First-principles data

Task: estimate the r2SCAN result for YScCu4 (Immm, No. 71).
Answer: wavelength of the dip in R(λ) 490 nm and reflectance R(λ_dip) 39 %